First-principles data

crystal & space group & system & method & remark & result \\
\hline
amorphous In-Ga oxide (In:Ga = 2:1) & - & O atom (bonded to 3 In; 3.72 Å from the defect) at an O vacancy (charge +2; the missing O was bonded to 2 In and 2 Ga; nearest metals Ga at 2.3 Å, Ga at 2.3 Å, In at 2.4 Å, In at 2.4 Å and In at 3.6 Å) & HSE06 on r²SCAN geometries & such values missed their lab check; a learned potential made the glass & quadrupole coupling C_Q of ¹⁷O 5.17 MHz \\
alpha-Al$_{2}$O$_{3}$ & R$\bar{3}$c & Ga substituting for Al next to Zn substituting for Al, net charge -1 e & DFT-r2SCAN & - & Bader charge of Al (one atom 2.8 Å from the defect's centre) 2.52 e; Bader charge of O (mean over 2 atoms 3.0 Å from the defect's centre) -1.62 e; Bader charge of O (mean over 2 atoms 3.2 Å from the defect's centre) -1.59 e; Bader charge of Al (mean over 2 atoms 3.6 Å from the defect's centre) 2.52 e \\
amorphous InGaZnO4 with 6.9 OH per nm² & - & band of the C-C stretch of CH3 bonded to C (mixed with the wag of SiH2 bonded to N and O; the lower in wavenumber of 2 such; 2 modes per cell) at the reacting site before the step O-H* + O-SiH2(NEt2)* → (O)2SiH2* + HNEt2 (earlier: SiH2(NEt2)2 binds at O-H and loses NEt2 as HNEt2), 1.2 nm² cell & rev-vdW-DF2 & not checked against measurements; one small patch, and a learned potential made the glass & infrared intensity (per cell, field normal to the surface) 19 km/mol \\
amorphous In-Ga-Zn oxide (In:Ga:Zn = 1:1:2) & - & O atom (neighbours Ga at 1.86 Å (which has 4 O), Ga at 1.89 Å (3 O), Zn at 1.91 Å (4 O); 3.02 Å from the defect) at an O vacancy holding one H (charge 0; as H on metal; the missing O was bonded to 1 In, 1 Ga and 1 Zn; nearest metals In at 2.0 Å, Zn at 2.2 Å, Ga at 2.4 Å, Zn at 3.1 Å and Zn at 3.2 Å) & DFT-r2SCAN & not checked against measurements; a learned potential made the glass; it may ionize in a larger cell; this form is never the stable one in HSE06 & isotropic ¹⁷O hyperfine coupling -53.1 MHz; principal ¹⁷O hyperfine value (smallest in size) -46.1 MHz; principal ¹⁷O hyperfine value (middle in size) -46.5 MHz; principal ¹⁷O hyperfine value (largest in size) -66.8 MHz \\
aqueous [Ru(C2O4)3]³⁻ & - & octahedral, doublet, ligand bound by 6 carboxyl O; ligand, in any protonation state: oxalate & ωB97M-V/SMD//B3LYP-D4 with no outer waters & - & HOMO energy -8.585 eV; LUMO energy (may be a diffuse state) -0.428 eV; continuum solvation energy -1385.7 kJ/mol; dipole moment (about the center of mass) 0.04 D \\
gaseous AlOF2 & - & name: difluorooxoaluminium & G0W0@ωB97X-D3(BJ)//ωB97X-D3(BJ) & not checked against measurements & binding energy of occupied level 1 (counted from the highest, with levels of like energy grouped) 13.1 eV; binding energy of occupied level 2 (counted from the highest, with levels of like energy grouped) 13.9 eV; binding energy of occupied level 3 (counted from the highest, with levels of like energy grouped) 14.2 eV; binding energy of occupied level 4 (counted from the highest, with levels of like energy grouped) 15.0 eV; binding energy of occupied level 5 (counted from the highest, with levels of like energy grouped) 15.3 eV; binding energy of occupied level 6 (counted from the highest, with levels of like energy grouped) 15.9 eV \\
a bilayer of SnSSe (Se-Sn-S from the bottom) on SnSe2 with its upper layer shifted 1/6 of the cell's long diagonal from AbC CaB stacking & - & sites lettered from the bottom, anions in capitals, strained to a common lattice, AbC AbC is at 1/3 & r²SCAN+rVV10 & not checked against measurements & energy relative to AbC AbC stacking 51.60 meV per unit cell; interlayer spacing between the facing atomic planes 3.575 Å; electrostatic potential step (vacuum above minus below) -296.8 mV \\
a Ga vacancy near the interface of pseudomorphic Al0.25Ga0.75N on GaN(0001) & - & 3.6 Å into the GaN from interface 1, the Ga face, (0001), of GaN against Al0.25Ga0.75N, at a site bonded to 4 N & DFT-HSE06 & one site in one model; this method missed its lab check & isotropic N-14 hyperfine coupling of the atom with the most spin (charge state 0) 12.4 MHz \\